Relaxed structures from a DFT study of interstitial O near the interface of amorphous HfO2 on amorphous InGaZnO4

They can include metastable forms and reference structures, such as a clean host or a free molecule. Learned potentials proposed many of the starting structures, and made any amorphous part.

A periodic cell (Ga20Hf40In20O161Zn20), relaxed in HSE06:
261
Lattice="11 0 0 0 11 0 0 0 26.3517" pbc="T T T"
O 7.901 1.081 0.053
O 6.065 8.421 0.104
In 1.718 9.322 0.252
O 4.374 5.734 0.431
O 5.187 0.099 0.475
Ga 0.862 4.338 0.711
O 3.439 8.29 0.662
In 9.573 2.133 0.911
O 10.391 5.615 0.888
Zn 5.234 2.038 1.008
O 0.189 7.982 1.126
O 7.67 9.801 1.508
Zn 6.975 7.491 1.588
O 7.189 5.422 1.687
In 4.843 9.576 1.812
In 1.884 1.044 1.916
In 9.701 9.539 1.88
O 0.741 10.301 1.861
O 0.754 2.843 1.981
O 1.847 5.375 1.966
Zn 7.277 0.609 2.063
O 3.643 2.158 2.2
Ga 9.002 5.518 2.229
In 3.636 6.615 2.197
O 8.776 7.455 2.322
O 6.605 2.423 2.387
Ga 0.648 6.766 2.459
O 9.236 3.673 2.635
O 9.257 0.883 2.67
O 5.355 7.759 2.772
O 3.204 10.453 2.816
Zn 2.95 3.789 2.89
Zn 6.201 4.223 2.927
O 1.98 7.833 3.102
O 5.856 10.848 3.389
O 4.5 4.903 3.457
O 10.465 5.933 3.634
Ga 1.633 9.624 3.564
Zn 4.242 0.939 3.707
In 0.099 3.849 3.79
Zn 8.154 2.464 3.855
O 10.29 9.297 3.936
O 1.209 0.626 4.095
O 7.66 6 4.548
In 9.111 7.601 4.536
In 10.188 0.371 4.606
O 1.988 4.03 4.571
In 5.792 7.2 4.739
Ga 6.835 10.39 4.849
O 3.68 6.859 4.93
O 6.778 3.298 5.042
O 7.28 8.661 4.981
O 8.171 0.682 5.238
O 10.199 2.656 5.2
O 3.741 1.71 5.392
O 2.064 9.458 5.407
In 3.629 4.861 5.528
Ga 7.254 4.835 5.916
In 2.011 0.633 6.078
Zn 5.427 2.176 6.072
Ga 2.991 8.045 6.104
O 5.963 0.103 6.319
O 5.627 5.638 6.298
O 9.893 7.507 6.491
O 10.958 10.736 6.506
O 4.734 8.5 6.704
Zn 0.363 8.791 6.794
Ga 10.622 3.072 6.949
Ga 7.727 0.997 7.087
O 8.311 4.912 7.429
O 1.811 7.448 7.357
O 3.283 4.52 7.536
O 0.04 4.784 7.454
Ga 4.85 10.169 7.459
O 0.986 1.931 7.583
Ga 9.735 6.119 7.645
O 6.471 2.261 7.707
Zn 5.518 6.992 7.714
O 3.104 10.72 7.691
O 9.187 2.185 7.778
Zn 1.728 5.623 8.059
O 8.438 10.612 8.063
In 10.374 0.391 8.434
O 7.151 7.317 8.666
O 0.547 9.531 8.875
In 7.801 3.468 8.951
O 5.726 10.428 9.022
Zn 2.017 2.246 9.147
Ga 4.189 4.52 9.228
O 4.495 6.425 9.248
In 7.515 9.218 9.239
Ga 2.333 9.999 9.238
O 10.225 6.704 9.386
Zn 5.496 1.395 9.466
O 3.92 2.676 9.521
O 6.09 4.479 9.963
O 2.362 5.398 10.044
O 3.598 8.891 9.952
Ga 10.838 8.373 10.155
O 2.14 0.472 10.267
O 7.153 1.988 10.307
O 10.087 0.934 10.393
In 6.314 6.553 10.518
Ga 3.146 7.116 10.496
O 9.205 9.133 10.63
O 8.967 4.006 10.679
O 1.323 2.754 10.921
Ga 9.597 5.73 10.864
O 1.39 7.846 11.059
O 6.372 8.765 11.055
Ga 4.81 9.837 11.1
O 4.977 0.644 11.297
In 8.335 0.715 11.375
O 8.152 6.587 11.516
Zn 0.634 0.614 11.556
In 3.36 1.868 11.563
Ga 1.68 4.417 11.564
Zn 6.804 3.411 11.725
O 4.527 6.705 11.866
O 3.455 3.953 12.046
O 0.009 5.225 11.96
In 8.132 8.54 12.421
In 9.858 3.226 12.516
O 0.47 9.925 12.541
O 3.991 9.328 12.717
O 7.974 2.217 12.899
Ga 4.417 5.19 12.907
Ga 1.312 8.341 12.924
O 7.744 10.591 12.945
O 10.789 1.517 13.19
O 6.054 4.39 13.179
O 2.716 1.049 13.35
O 10.595 7.445 13.356
Zn 5.268 8.123 13.433
O 2.1 6.657 13.477
O 1.279 3.864 13.602
O 6.995 7.689 13.88
O 9.667 8.317 14.02
Zn 10.353 10.439 13.994
O 9.626 4.455 14.15
Hf 0.333 5.594 14.19
Zn 3.297 10.341 14.173
Hf 1.414 2.058 14.456
Hf 7.382 0.987 14.573
O 4.307 5.531 14.759
O 1.873 8.804 14.795
O 5.681 2.304 15.087
Zn 8.313 7.128 15.175
Hf 5.845 4.312 15.293
Hf 3.018 7.101 15.331
O 8.94 10.912 15.281
O 4.649 8.281 15.35
O 0.632 0.233 15.501
O 8.408 2.379 15.73
O 6.05 10.859 15.703
O 7.435 5.378 15.825
O 2.839 2.588 15.863
O 1.632 5.62 15.87
O 10.139 6.129 15.903
O 0.119 2.712 15.985
O 3.331 10.772 16.062
Hf 9.239 4.22 16.207
Hf 9.962 1.113 16.531
Hf 4.524 1.315 16.497
O 7.688 8.238 16.716
Hf 5.87 9.066 16.739
Hf 1.357 9.731 16.718
O 2.44 7.817 17.189
O 10.851 8.276 17.179
O 5.464 4.239 17.295
Hf 1.762 3.337 17.479
Hf 0.612 6.424 17.491
O 10.889 4.369 17.599
O 5.242 7.373 17.845
O 10.469 10.605 17.829
O 5.828 1.437 18.039
O 8.348 4.532 18.006
Hf 6.738 5.954 18.154
Hf 9.088 8.78 18.167
O 9.371 1.985 18.277
O 3.467 2.281 18.259
O 2.276 10.261 18.362
O 5.136 9.871 18.506
O 2.103 5.139 18.564
O 7.976 10.408 18.579
O 1.04 2.024 18.735
Hf 3.576 8.489 19.025
Hf 5.211 3.177 19.136
O 8.135 7.165 19.086
Hf 9.86 3.789 19.301
O 10.607 6.093 19.324
Hf 9.674 0.463 19.633
Hf 2.559 0.843 19.686
O 5.86 5.195 19.711
O 1.673 7.758 19.688
Hf 6.317 0.24 19.752
O 9.984 8.855 20.006
O 6.833 2.457 20.16
O 4.548 1.255 20.366
Hf 1.402 5.758 20.397
O 0.508 0.141 20.6
O 8.659 4.778 20.55
O 4.281 7.539 20.627
O 3.024 9.892 20.607
O 9.703 2.217 20.749
O 4.163 3.805 20.797
O 0.444 4.037 20.755
O 8.125 0.168 20.924
Hf 9.262 6.711 20.884
Hf 0.806 9.102 21.041
O 2.272 1.964 21.408
O 5.993 9.917 21.432
Hf 4.672 5.685 21.617
Hf 7.526 3.532 21.708
O 0.175 7.013 21.746
O 7.892 7.825 21.828
Hf 0.385 2.243 21.877
O 2.559 5.926 22.007
Hf 4.128 2.316 22.326
O 6.522 5.198 22.286
Hf 4.197 9.22 22.259
Hf 7.915 9.771 22.384
O 2.088 8.682 22.599
O 10.072 9.536 22.58
O 4.05 0.212 22.845
O 6.166 2.42 22.873
O 8.97 5.679 22.859
O 5.09 7.383 23.08
O 8.716 2.906 23.219
O 4.155 4.273 23.22
O 0.597 0.818 23.453
O 0.405 3.39 23.527
Hf 1.536 6.964 23.461
Hf 7.257 6.728 23.551
O 8.517 0.12 24.008
O 7.262 8.768 24.1
O 3.253 2.097 24.296
Hf 9.685 4.43 24.323
Hf 10.4 10.413 24.374
O 3.978 9.265 24.497
O 6.125 0.323 24.585
Hf 7.327 1.999 24.561
O 0.104 6.02 24.602
O 2.963 6.346 24.7
Hf 4.127 0.236 24.878
O 5.897 5.859 24.885
O 0.627 8.63 24.895
Hf 1.197 2.061 25.001
Hf 3.993 4.366 25.186
O 8.496 6.365 25.254
Hf 4.59 7.429 25.318
O 8.213 3.633 25.545
O 5.548 3.091 25.749
Hf 7.289 10.034 25.78
O 10.804 0.8 25.922
O 10.72 3.339 25.928
Hf 10.158 7.277 25.858
O 9.309 9.249 25.881
O 2.246 3.694 25.996
O 2.38 0.371 26.121
Zn 6.841 4.822 26.24

A periodic cell (Ga20Hf40In20O161Zn20, charge -1, net moment 1 μB), relaxed in HSE06:
261
Lattice="11 0 0 0 11 0 0 0 26.3517" pbc="T T T"
O 7.918 1.105 0.051
O 6.074 8.43 0.112
In 1.724 9.334 0.257
O 4.378 5.744 0.426
O 5.205 0.11 0.47
Ga 0.859 4.348 0.708
O 3.447 8.299 0.658
In 9.603 2.123 0.931
O 10.392 5.623 0.889
Zn 5.245 2.051 1.01
O 0.192 7.989 1.132
O 7.686 9.821 1.505
Zn 6.982 7.49 1.597
O 7.194 5.424 1.699
In 4.866 9.584 1.804
In 1.89 1.058 1.91
In 9.707 9.529 1.904
O 0.749 10.308 1.871
O 0.744 2.846 1.973
O 1.851 5.383 1.962
Zn 7.293 0.625 2.07
O 3.647 2.178 2.195
Ga 9.009 5.532 2.242
In 3.65 6.622 2.197
O 8.778 7.464 2.335
O 6.61 2.427 2.393
Ga 0.66 6.778 2.466
O 9.246 3.687 2.649
O 9.268 0.897 2.695
O 5.362 7.77 2.78
O 3.223 10.485 2.775
Zn 2.968 3.807 2.898
Zn 6.226 4.224 2.972
O 1.998 7.847 3.095
O 5.87 10.852 3.392
O 4.513 4.92 3.463
O 10.479 5.947 3.642
Ga 1.685 9.644 3.559
Zn 4.259 0.954 3.701
In 0.107 3.854 3.799
Zn 8.189 2.461 3.876
O 10.283 9.296 3.954
O 1.214 0.644 4.1
In 10.213 0.352 4.645
O 1.996 4.05 4.566
O 7.676 6.011 4.559
In 9.13 7.601 4.582
In 5.794 7.213 4.756
O 3.678 6.871 4.947
Ga 6.851 10.398 4.854
O 6.799 3.32 5.027
O 7.291 8.668 4.982
O 10.216 2.678 5.228
O 8.195 0.683 5.253
O 3.76 1.733 5.384
O 2.205 9.53 5.358
In 3.631 4.877 5.544
Ga 7.278 4.846 5.932
In 2.042 0.626 6.084
Zn 5.447 2.184 6.072
Ga 3.001 8.08 6.111
O 5.972 0.112 6.316
O 5.64 5.641 6.298
O 9.875 7.503 6.55
O 0.01 10.692 6.543
O 4.763 8.496 6.708
Ga 10.638 3.114 6.98
Zn 0.31 8.765 6.984
Ga 7.747 0.994 7.107
O 8.323 4.912 7.448
O 1.822 7.498 7.372
O 3.275 4.549 7.543
O 0.028 4.819 7.539
Ga 4.875 10.165 7.466
O 1.003 1.942 7.579
O 6.497 2.272 7.693
Zn 5.544 6.992 7.727
O 3.127 10.709 7.701
O 9.211 2.191 7.785
Ga 9.703 6.168 7.78
Zn 1.726 5.659 8.105
O 8.472 10.604 8.058
In 10.393 0.419 8.456
O 7.196 7.301 8.652
In 7.814 3.473 8.965
O 0.543 9.569 8.989
O 5.774 10.435 9.009
Zn 2.067 2.218 9.134
Ga 4.195 4.521 9.241
O 4.519 6.432 9.249
In 7.536 9.203 9.249
Ga 2.366 9.973 9.25
Zn 5.525 1.397 9.476
O 3.951 2.664 9.504
O 10.213 6.805 9.478
O 3.649 8.886 9.947
O 6.089 4.474 9.962
O 2.428 5.344 10.057
O 2.192 0.452 10.269
O 7.191 1.965 10.296
O 10.089 1 10.409
In 6.345 6.546 10.526
Ga 3.191 7.105 10.52
Ga 10.884 8.635 10.499
O 8.894 4.056 10.716
O 9.117 9.27 10.697
O 1.375 2.699 10.918
Ga 9.624 5.777 10.914
O 1.482 7.771 11.066
O 6.382 8.73 11.053
Ga 4.854 9.821 11.113
O 5.013 0.63 11.293
In 8.326 0.64 11.372
Zn 0.668 0.618 11.52
O 8.153 6.611 11.543
In 3.396 1.831 11.573
Ga 1.73 4.36 11.566
Zn 6.901 3.438 11.721
O 0.017 5.05 11.906
O 4.564 6.666 11.876
O 3.491 3.898 12.08
O 0.351 9.743 12.232
In 9.898 3.159 12.471
In 8.165 8.526 12.513
O 4.062 9.316 12.724
O 8.016 2.187 12.887
Ga 4.439 5.16 12.921
Ga 1.228 8.184 12.93
O 7.594 10.597 12.949
O 10.613 7.23 13.149
O 10.792 1.402 13.175
O 6.083 4.359 13.192
O 2.673 0.964 13.32
Zn 5.302 8.088 13.432
O 2.179 6.547 13.467
O 1.275 3.788 13.586
O 6.998 7.608 13.923
Zn 10.372 10.426 13.922
O 9.643 4.378 14.139
Hf 0.297 5.576 14.116
O 9.505 8.676 14.215
Zn 3.295 10.271 14.161
Hf 7.333 0.983 14.547
Hf 1.415 2.013 14.451
O 1.832 8.754 14.717
O 4.333 5.488 14.784
O 5.636 2.279 15.092
Zn 8.416 7.21 15.185
Hf 5.879 4.286 15.291
Hf 3.01 7.041 15.3
O 4.62 8.258 15.343
O 8.861 10.966 15.289
O 0.572 0.168 15.452
O 8.354 2.424 15.729
O 5.996 10.837 15.709
O 7.437 5.388 15.848
O 2.83 2.541 15.857
O 1.609 5.595 15.854
O 10.119 6.139 15.868
O 0.134 2.655 15.99
O 3.271 10.738 16.044
Hf 9.207 4.235 16.18
Hf 9.917 1.107 16.512
Hf 4.502 1.27 16.494
Hf 5.842 9.04 16.724
Hf 1.332 9.708 16.694
O 7.648 8.193 16.769
O 2.403 7.812 17.154
O 10.821 8.264 17.189
O 5.471 4.245 17.3
Hf 1.742 3.322 17.454
Hf 0.591 6.41 17.45
O 10.868 4.36 17.567
O 10.447 10.608 17.818
O 5.196 7.374 17.86
O 5.817 1.44 18.034
O 8.345 4.542 18.022
Hf 6.742 5.962 18.129
Hf 9.072 8.777 18.177
O 9.35 1.981 18.273
O 3.452 2.272 18.253
O 2.237 10.258 18.352
O 2.087 5.127 18.544
O 5.109 9.883 18.483
O 7.964 10.409 18.588
O 1.024 2.043 18.753
Hf 3.565 8.484 19.003
Hf 5.204 3.184 19.117
O 8.131 7.16 19.109
Hf 9.856 3.789 19.282
O 10.606 6.085 19.313
Hf 9.668 0.467 19.624
Hf 6.309 0.247 19.741
Hf 2.545 0.844 19.677
O 5.86 5.205 19.701
O 1.677 7.758 19.685
O 9.983 8.856 20.009
O 6.821 2.459 20.153
O 4.538 1.255 20.363
Hf 1.4 5.754 20.373
O 0.503 0.144 20.597
O 8.672 4.773 20.56
O 4.279 7.553 20.622
O 3.014 9.896 20.598
O 9.698 2.221 20.74
O 4.16 3.811 20.786
O 0.44 4.043 20.758
O 8.12 0.177 20.926
Hf 9.264 6.709 20.88
Hf 0.813 9.103 21.027
O 2.268 1.964 21.406
O 5.991 9.919 21.423
Hf 4.68 5.692 21.596
Hf 7.524 3.531 21.696
O 0.178 7.017 21.738
O 7.899 7.833 21.832
Hf 0.379 2.251 21.867
O 2.561 5.928 21.989
Hf 4.199 9.223 22.244
Hf 4.127 2.321 22.312
O 6.527 5.204 22.279
Hf 7.917 9.779 22.382
O 2.089 8.686 22.596
O 10.069 9.541 22.584
O 4.052 0.218 22.841
O 6.166 2.427 22.87
O 8.972 5.691 22.862
O 5.092 7.389 23.07
O 8.724 2.907 23.206
O 4.157 4.28 23.211
Hf 1.542 6.961 23.443
O 0.595 0.826 23.452
O 0.406 3.396 23.524
Hf 7.258 6.737 23.548
O 8.521 0.126 24.012
O 7.252 8.781 24.1
O 3.254 2.106 24.29
Hf 9.686 4.439 24.314
Hf 10.405 10.416 24.373
O 3.989 9.274 24.492
O 6.132 0.338 24.583
Hf 7.334 2.015 24.555
O 0.11 6.027 24.598
O 2.97 6.355 24.691
Hf 4.136 0.245 24.871
O 5.899 5.87 24.883
O 0.635 8.64 24.898
Hf 1.198 2.07 24.994
Hf 3.993 4.375 25.174
O 8.499 6.393 25.253
Hf 4.595 7.44 25.314
O 8.195 3.668 25.512
O 5.545 3.104 25.749
Hf 7.299 10.049 25.779
O 10.82 0.802 25.927
O 10.711 3.343 25.927
Hf 10.165 7.287 25.857
O 9.313 9.255 25.876
O 2.241 3.708 25.987
O 2.391 0.379 26.118
Zn 6.829 4.833 26.252

A periodic cell (Ga20Hf40In20O161Zn20, charge -2), relaxed in HSE06:
261
Lattice="11 0 0 0 11 0 0 0 26.3517" pbc="T T T"
O 7.93 1.011 0.039
O 5.989 8.369 0.108
O 4.32 5.67 0.342
In 1.659 9.297 0.298
O 5.093 0.084 0.52
O 3.347 8.202 0.648
Ga 0.801 4.262 0.748
O 10.266 5.504 0.785
In 9.613 1.986 0.951
Zn 5.088 2.019 1.096
O 0.089 7.932 1.192
O 7.637 9.722 1.464
O 7.152 5.356 1.574
Zn 6.842 7.369 1.587
In 4.778 9.471 1.782
In 9.646 9.489 1.922
O 0.717 10.261 1.925
Zn 7.205 0.538 1.994
In 1.879 1.042 1.986
O 0.603 2.725 1.955
O 1.678 5.396 1.952
In 3.517 6.419 2.079
Ga 8.945 5.448 2.167
O 8.653 7.389 2.31
O 3.595 2.154 2.392
O 6.546 2.348 2.391
O 9.22 0.738 2.645
O 9.135 3.588 2.596
Ga 0.58 6.77 2.557
O 5.172 7.632 2.757
O 3.181 10.398 2.84
Zn 6.252 4.192 2.893
O 1.927 7.801 3.213
O 5.838 10.713 3.3
O 4.577 4.989 3.398
O 10.347 5.848 3.591
Ga 1.643 9.61 3.596
In 10.972 3.758 3.742
Zn 4.281 0.781 3.759
Zn 8.071 2.345 3.82
Zn 3.373 3.503 3.794
O 10.08 9.233 4.016
O 1.139 0.566 4.144
O 7.477 5.81 4.394
In 8.776 7.539 4.473
In 10.093 0.281 4.648
In 5.412 6.719 4.629
O 1.773 3.986 4.684
Ga 6.687 10.223 4.846
O 6.72 3.207 5.006
O 6.925 8.449 5.001
O 8.013 0.597 5.134
O 10.065 2.459 5.112
O 3.627 1.867 5.253
O 3.35 6.582 5.279
O 1.971 9.479 5.469
Ga 7.131 4.757 5.875
Zn 5.34 2.192 6.005
O 5.627 0.115 6.062
In 1.891 0.72 6.134
Ga 2.854 8.062 6.187
In 2.046 5.242 6.261
O 9.7 7.497 6.342
O 5.606 5.597 6.426
Zn 0.128 8.818 6.536
O 10.986 4.742 6.7
O 10.896 10.771 6.658
Ga 10.573 2.949 6.838
Ga 7.778 1.128 6.946
O 4.484 8.536 6.883
O 1.457 7.299 7.154
O 8.308 4.818 7.272
Ga 9.745 5.994 7.347
Ga 4.698 10.274 7.376
O 1.093 2.143 7.505
O 6.459 2.269 7.614
Zn 5.5 7.04 7.657
O 8.359 10.573 7.665
O 9.192 2.155 7.815
O 3.03 10.936 7.758
O 2.598 4.793 8.258
O 7.135 7.423 8.606
In 10.115 0.231 8.724
Zn 1.29 6.203 8.843
In 7.743 3.624 8.898
O 5.633 10.618 8.868
In 7.319 9.399 8.989
O 10.338 6.159 9.05
Zn 1.936 2.757 9.167
O 0.699 9.791 9.21
O 4.382 6.683 9.289
Zn 5.533 1.548 9.389
Ga 4.136 4.702 9.428
Ga 2.426 10.467 9.437
O 3.951 2.822 9.651
O 6.022 4.692 9.752
O 7.14 2.233 10.298
O 8.757 10.141 10.263
O 2.161 0.966 10.438
In 6.298 6.687 10.42
O 3.522 9.268 10.352
O 1.641 7.222 10.476
O 10.207 1.312 10.589
O 0.962 3.662 10.577
O 8.839 4.264 10.62
Ga 0.451 8.648 10.638
Ga 9.54 6.081 10.754
Ga 3.452 7.396 10.755
O 6.415 8.858 10.95
O 9.886 7.936 11.035
O 3.268 5.25 11.142
O 5.288 0.736 11.285
In 8.229 0.824 11.327
Ga 4.975 9.967 11.355
O 7.923 6.519 11.629
In 3.668 1.88 11.654
Ga 1.521 4.992 11.683
Zn 0.731 0.652 11.813
In 10.217 3.191 11.825
Zn 7.178 3.599 11.829
O 10.795 5.598 12.036
In 8.287 8.746 12.046
O 4.796 6.965 12.069
O 0.857 9.733 12.092
Ga 4.396 5.166 12.711
O 8.309 2.295 12.834
O 3.779 3.401 13.03
O 7.914 10.62 13.012
O 0.382 2.04 13.077
O 6.185 4.648 13.115
O 4.487 9.592 13.051
O 2.801 0.985 13.389
O 1.407 4.459 13.484
O 1.838 7.089 13.45
Zn 7.683 5.957 13.614
Zn 5.598 8.163 13.598
Ga 0.936 8.732 13.582
O 7.495 7.921 13.836
O 9.284 4.851 13.992
O 10.347 7.975 14.104
Hf 2.022 2.666 14.185
Hf 0.045 5.944 14.165
Zn 3.448 10.476 14.391
O 4.159 5.636 14.543
Hf 7.794 1.009 14.571
Zn 8.796 8.883 15.038
O 2.07 9.052 14.998
O 6.127 2.345 15.069
Hf 5.375 4.183 15.301
Hf 2.996 7.178 15.251
O 4.806 8.146 15.385
O 9.23 10.835 15.384
O 8.995 2.386 15.57
O 7.077 5.276 15.713
O 1.567 5.781 15.718
O 0.957 0.1 15.804
O 3.539 2.94 15.799
O 6.507 10.954 15.793
O 0.904 2.603 15.857
Hf 8.919 4.367 16.028
O 10.096 5.991 16.035
O 4.059 10.665 16.235
Hf 10.41 1.125 16.473
Hf 4.97 1.365 16.536
O 7.697 8.488 16.65
Hf 5.78 9.243 16.753
Hf 1.234 9.569 16.947
O 2.48 7.742 17.206
O 10.773 8.116 17.219
O 5.4 4.178 17.343
Hf 0.594 6.246 17.434
Hf 1.972 3.235 17.466
O 10.954 4.147 17.497
O 8.273 4.502 17.916
O 5.261 7.431 17.888
O 10.497 10.493 17.901
Hf 6.628 5.922 18.083
O 6.071 1.441 18.156
O 9.489 1.892 18.208
O 3.622 2.144 18.242
Hf 9.036 8.724 18.186
O 2.396 10.178 18.385
O 2.125 5.071 18.513
O 1.186 1.868 18.632
O 5.201 9.863 18.667
O 8.006 10.365 18.732
O 8.087 7.098 19.008
Hf 3.613 8.439 19.044
Hf 5.28 3.146 19.225
Hf 9.86 3.724 19.169
O 10.605 5.951 19.269
Hf 9.66 0.441 19.606
Hf 2.657 0.772 19.677
O 5.79 5.202 19.683
O 1.683 7.714 19.718
Hf 6.377 0.182 19.872
O 9.967 8.654 20.039
O 6.891 2.501 20.272
O 4.624 1.239 20.421
O 8.644 4.725 20.431
Hf 1.394 5.677 20.359
O 0.478 0.056 20.592
O 9.726 2.198 20.692
O 0.486 3.931 20.674
O 4.282 7.499 20.666
O 3.052 9.859 20.654
O 4.13 3.757 20.797
Hf 9.251 6.633 20.784
O 8.169 0.137 21.033
Hf 0.771 9.036 21.051
O 2.292 1.87 21.406
O 6.028 9.838 21.507
Hf 4.644 5.638 21.605
O 0.14 6.863 21.724
Hf 7.662 3.559 21.788
O 7.925 7.702 21.84
Hf 0.391 2.181 21.855
O 2.538 5.847 21.979
Hf 4.154 2.272 22.346
O 6.479 5.149 22.254
Hf 4.187 9.182 22.289
Hf 7.949 9.655 22.392
O 2.055 8.608 22.605
O 10.109 9.411 22.589
O 8.877 5.387 22.801
O 4.083 0.183 22.876
O 6.22 2.405 22.924
O 5.045 7.33 23.096
O 8.862 2.705 23.209
O 4.138 4.206 23.215
O 0.589 0.739 23.449
Hf 1.503 6.873 23.421
O 0.458 3.328 23.513
Hf 7.24 6.624 23.54
O 8.527 10.991 24.01
O 7.238 8.673 24.093
O 3.237 2.053 24.317
Hf 9.695 4.331 24.333
Hf 10.428 10.309 24.377
Hf 7.423 1.85 24.5
O 3.952 9.232 24.509
O 6.13 0.244 24.626
O 0.075 5.95 24.564
O 2.919 6.271 24.663
Hf 4.128 0.196 24.922
O 5.891 5.82 24.87
O 0.629 8.557 24.932
Hf 1.176 1.977 25.002
Hf 3.893 4.274 25.177
O 8.515 6.342 25.152
Hf 4.549 7.354 25.276
O 8.105 3.588 25.399
Hf 7.302 9.924 25.766
O 10.812 0.667 25.919
O 5.402 3.068 25.857
O 10.665 3.215 25.916
Hf 10.146 7.197 25.857
O 9.298 9.16 25.857
O 2.165 3.621 26.017
O 2.367 0.342 26.166
Zn 6.706 4.65 26.201
